Calculated properties

| crystal | space group | system | functional | remark | result |
|---|---|---|---|---|---|
| Mg14YSn intermetallic | P-6m2 | neutral Mg vacancy (next to 10 Mg and 2 Sn), supercell size: 32 atoms | DFT-PBEsol | - | density of states within about 0.4 eV of the Fermi level 0.531 states/eV per atom |
| scandium palladium aluminum silicide Sc3Pd2Al3Si | P31m | neutral Sc vacancy, 54-atom supercell, elemental reference states | PET-OMat-S (machine-learned potential) | - | formation energy 2.67 eV |
| strontium iridium cobalt silicide SrIrCoSi2 | I-4m2 | (100) slab, 8.0 Å slab | optB88-vdW | - | computed band gap 0.00 eV |
| MgHfZrAg intermetallic | - | (110) surface slab, thickness ≈ 9 Å, Li substituted for the outermost Ag | DFT (LDA) | - | computed band gap 0.00 eV |
| ordered Ba0.5Ca0.5Au | Fm-3m | neutral Au-on-Ca antisite, 32-atom supercell, elemental reference states | PET-MAD-S 1.6 (machine-learned potential) | - | formation energy 0.61 eV |
| MgHf2In3 | P4/mmm | - | DFT (LDA) | doubtful: it includes the strain energy of another functional's geometry | formation energy -0.18 eV/atom |
| Ba2Mg2BiAsH2 | P2_1/m | - | DFT-r2SCAN | - | volume 24.9 Å³/atom |
| lanthanum bismuth sulfide La2BiS | R-3m | (11-20) slab, 10.9 Å slab | SOGGA | doubtful: it includes the strain energy of another functional's geometry | surface energy 0.94 J/m2 |
| barium magnesium arsenide Ba3Mg2As4 | C2/m | - | TPSS | - | computed band gap 0.00 eV |
| hafnium iron germanide HfFe4Ge6 | I-42m | (001) slab, 13.0 Å slab | HISS | - | ionization potential 5.38 eV |
| palladium boride Pd2B | Pnnm | (010) slab, 12.7 Å slab | HSEsol | - | computed band gap 0.00 eV |
| ZnGeO3 ilmenite | - | Sc incorporated on the Zn sublattice, 1-in-8 replacement | DFT-r2SCAN | - | substitution energy -3.07 eV |